Calculated properties

According to rev-vdW-DF2, hexagonal boron nitride (-0.5% (0001) biaxial strain) (remark: doubtful) has an orientationally averaged effective hole mass (harmonic average) of 1.159 m_0.
According to vdW-DF, Mo3WS3Te5 (Pm) (under 2 GPa) has an orientationally averaged effective hole mass (harmonic average) of 1.701 m_0.
At the DFT-PBEsol level, Ge2SiN4 (Cc) (-1% (001) biaxial strain) (remark: doubtful) shows an orientationally averaged effective hole mass (harmonic average) of 1.348 m_0 and a strain energy of 3.411 meV per atom.
According to DFT (LDA), Al8Se7S (Pm) has an orientationally averaged effective hole mass (harmonic average) of 0.401 m_0.
According to DFT-PBE, Sb4GaVO10 (Cm) (-0.8% biaxial strain in the (001) plane) (remark: doubtful) has an orientationally averaged effective hole mass (harmonic average) of 3.012 m_0.
According to DFT (LDA), PbWO4 (Pnna) (remark: doubtful) has an orientationally averaged effective hole mass (harmonic average) of 2.865 m_0.
At the LAK level, SnTi2Ba3O9 (Cmmm) (under 10 GPa) (remark: doubtful) shows an orientationally averaged effective hole mass (harmonic average) of 1.239 m_0.
At the DFT-PBEsol level, AlGaP2 (P-4m2) (-0.8% (100) biaxial strain) shows an orientationally averaged effective hole mass (harmonic average) of 0.275 m_0, a strain energy of 1.554 meV per atom and a mean in-plane stress σ∥ (positive = tensile) of -1.458 GPa.
At the DFT-PBE level, Lu2Si2O7 (C2/m) shows an orientationally averaged effective hole mass (harmonic average) of 2.748 m_0.
According to WC, ZnMgSeTe (Pmm2) has an orientationally averaged effective hole mass (harmonic average) of 0.314 m_0.
According to DFT (LDA), GeSb2S4 (R3m) (uniaxial strain ∥ [0001]: -0.5%) (remark: doubtful: the gap is so narrow that the bands may be inverted) has an orientationally averaged effective hole mass (harmonic average) of 0.160 m_0.
According to DFT-PBE, Y2TaNbO8 (C2) (+2.4% biaxial strain in the (010) plane, other dimensions held) (remark: doubtful) has an orientationally averaged effective hole mass (harmonic average) of 1.778 m_0.
At the vdW-DF-cx level, Al2S3 (Cc) shows an orientationally averaged effective hole mass (harmonic average) of 1.404 m_0.
According to vdW-DF-cx, WTeO6 (P4mm) (remark: doubtful) has an orientationally averaged effective hole mass (harmonic average) of 1.540 m_0.
At the DFT (LDA) level, WGa3In3O12 (R3) shows an orientationally averaged effective hole mass (harmonic average) of 4.535 m_0.
According to LAK, BiCuO2 (Immm) (-0.75% (010) biaxial strain) has an orientationally averaged effective hole mass (harmonic average) of 1.497 m_0, a strain energy of 1.413 meV per atom and a mean in-plane stress σ∥ (positive = tensile) of -1.362 GPa.